Calculated properties

## Mn2IrRh2PtAl2 in P-4m2, No. 115, P-4m2 ordering, 33% unlike pairs
PBEsol results
average DOS within approximately ±0.4 eV of the Fermi level: 0.382 states/eV per atom
spin polarisation of the electronic states near the Fermi level: 42.60 %
maximum site-projected spin moment: 3.607 μ_B
total energy with respect to the P-4m2 configuration with 100% unlike-atom pairs: 14.31 meV atom⁻¹

## FePdSb in P4/nmm, No. 129, collinear uudd ordering
r2SCAN results
average DOS within approximately ±0.4 eV of the Fermi level: 0.598 states/eV per atom
maximum site-projected spin moment: 3.022 μ_B

## TiMnCo4Sn2 in P4/nmm, No. 129
PBEsol results
average DOS within approximately ±0.4 eV of the Fermi level: 0.490 states/eV per atom
spin polarisation of the electronic states near the Fermi level: 28.50 %
maximum site-projected spin moment: 3.277 μ_B

## Ni3Pd3Sn2 in P21/m, No. 11, +3% [001]/[010] shear strain
PBEsol results
average DOS within approximately ±0.4 eV of the Fermi level: 0.688 states/eV per atom
energy relative to the unstrained structure: 2.548 meV atom⁻¹
shear component of the stress tensor: 1.883 GPa

## Pd9AuSn2 in P-3m1, No. 164, lattice parameters set to Ni9AuSn2 values
HSE06 results
average DOS within approximately ±0.4 eV of the Fermi level: 0.266 states/eV per atom

## U4B3C5 in Pmm2, No. 25, uniaxial ε_[100] = +3.6%, ε_⊥ = 0
rVV10+SOC results
average DOS within approximately ±0.4 eV of the Fermi level: 1.453 states/eV per atom

## WCo4NiSi9 in R3m, No. 160
PBEsol results
average DOS within approximately ±0.4 eV of the Fermi level: 0.333 states/eV per atom

## orthorhombic monostrontium ruthenate, +0.75% [100]/[010] shear strain
TM results
average DOS within approximately ±0.4 eV of the Fermi level: 0.860 states/eV per atom

## Ti2NbMoS8 in Pmm2, No. 25, uniaxial ε_[100] = +2%, ε_⊥ = 0
mBEEF results
average DOS within approximately ±0.4 eV of the Fermi level: 0.343 states/eV per atom

## CoIn4Ni8 in C2/m, No. 12
PBEsol results
average DOS within approximately ±0.4 eV of the Fermi level: 1.020 states/eV per atom
spin polarisation of the electronic states near the Fermi level: -27.58 %
maximum site-projected spin moment: 1.490 μ_B

## TiNbSi4 in C2/m, -1.5% biaxial strain in the (001) plane
r2SCAN results
average DOS within approximately ±0.4 eV of the Fermi level: 0.376 states/eV per atom
energy relative to the unstrained structure: 5.414 meV atom⁻¹
average in-plane stress (σ_xx + σ_yy)/2 (tensile > 0): -3.919 GPa

## Ga2Sn4BiAs in Aem2, No. 39, (001)-plane biaxial strain: +3.6%, cell clamped out of plane
LDA results
average DOS within approximately ±0.4 eV of the Fermi level: 0.204 states/eV per atom